Simulation summary

Hf2Ir2BiSb (P-4m2)
functional: MACE-MPA-0 (machine-learned potential)
energy of mixing from HfIrSb and HfIrBi in the F-43m structure: 3.228 meV/atom